Calculated properties

triclinic RbZn₂(HPO₄)(PO₄) [P-1], point defect Oᵢ, Δμ at the growth limit of lowest defect ΔH_f | r2SCAN with HSE06 band edges | formation energy with Fermi level in mid gap: 2.44 eV
Ba3SnTeS4 [Cmcm], Sn vacancy, in the growth that favours it most | r2SCAN+rVV10 with HSE06 band edges (remark: further charges may be stable) | formation energy with Fermi level in mid gap: 1.92 eV